Computed values

At the r²SCAN+rVV10 level, BiAgRaTe3 (Cmcm, No. 63) shows a calculated band-gap energy of 1.3 eV.
According to HSEsol, thallium bismuth sulfide (TlBiS2) (R-3m, No. 166) has a calculated band-gap energy of 0.7 eV. Experimentally, it has a band gap of 0.4 eV.
At the r²SCAN+rVV10 level, Sn4MnCd3Ag8Te12SeS3 (Pm, No. 6) shows a calculated band-gap energy of 0.2 eV.
According to DFT (r2SCAN), HfRaO3 (Pm-3m, No. 221) has a calculated band-gap energy of 4.2 eV.
According to hybrid DFT (HSE06), CdMg2TeSe2 (Imm2, No. 44) has a calculated band-gap energy of 2.3 eV.
According to r²SCAN+rVV10, B7O2N5F2 (P2_1/m, No. 11) has a calculated band-gap energy of 5.1 eV.
At the hybrid DFT (HSE06) level, MoVAgTeO8 (C2, No. 5) shows a calculated band-gap energy of 3.3 eV.
According to hybrid DFT (HSE06), BiTlO3 (R-3, No. 148) has a calculated band-gap energy of 1.9 eV.
According to hybrid DFT (HSE06), Al2ZnAs2Te (C222_1, No. 20) has a calculated band-gap energy of 2.3 eV.
According to hybrid DFT (HSE06), Ca2WO5 (P21/c) has a calculated band-gap energy of 4.2 eV.
According to hybrid DFT (HSE06), AlGeSbO6 (P42nm) has a calculated band-gap energy of 4.0 eV.
At the DFT (r2SCAN) level, HfScB3 (Cmcm, No. 63) shows a calculated band-gap energy of 0.0 eV.